## amorphous MoO3 with 4.1 OH per nm² (a model of molybdenum's native oxide) versus amorphous SiO2 with 4.1 OH per nm², initial uptake of (ethylcyclopentadienyl)(pyrrolyl)ruthenium with no inhibitor, precursor at 10 Pa
transition-state theory on r2SCAN+rVV10 (no better than guessing on published processes) results
remark: this method missed its lab check on sticking probabilities; first steps on ideal surfaces, not a film's selectivity; one patch of a glass that a learned potential made; the limits are for a further step that takes 1 s or no time; the slab has a lower form; this approach missed its lab check on selectivity; uptake on SiO2 is rough; uptake on oxidised Mo is rough
lower end of the estimated range of log10 of the oxidised Mo versus SiO2 uptake-rate ratio at 150 °C: 0.0
upper limit of lg(R_Mo,ox/R_SiO2) at T = 150 °C: 7.1